The (110) surface of AlSb (F-43m) (13.1 Å film) was studied in PBE+D4, where its IP equals 4.9 eV. Measurements on it find an ionisation energy of 5.22 eV (single crystal, (110) face, 2e+17 carriers per cm³, 300 K, p-type, photoemission threshold).